Simulation summary

ordered W0.5Mo0.5S2 (P-6m2) | PBE+D3(BJ) | min. optical phonon freq. at Γ (imag. as negative): 32.77 cm⁻¹ | average electronic part of the relative permittivity: 12.18 | mean long-wavelength refractive index: 3.489
CrMoN2 (Cm), (100) in-plane biaxial strain of +2.4% | DFT-PBEsol (remark: doubtful: the cells may differ in a second way, such as a distortion that only some of them made, so their differences needn't come from the stated change) | electronic density of states near the Fermi level (within about 0.4 eV): 0.560 states/eV per atom | strain energy E_s: 20.77 meV/atom
InGaAs2 (P3m1) | DFT-PBEsol (remark: without LO-TO splitting) | top zone-centre optical mode: 243 cm⁻¹
ScTaO4 (Cmc21) | DFT (LDA) (remark: doubtful: it includes the strain energy of another functional's geometry) | E_form: -3.4 eV per atom
Ru4NiSi10 (I4/m) | DFT-PBEsol | mean atomic volume: 14 Å3/atom
rhombohedral neodymium aluminum oxide | HSEsol | magnetization M: 0.6 μ_B/atom
K2ZrMoO6 (P4/mmm), at a pressure of 8 GPa | DFT-r2SCAN | relative volume variation: -4.359 %
tin(IV) sulfide (Fd-3m), +2% strain along [110], no Poisson relaxation | WC | calculated band gap: 1.1 eV [expt.: SnS2 (P-3m1): band gap 2.28 eV (single crystal, p-type, halogen-free vapor transport, 5% excess sulfur)]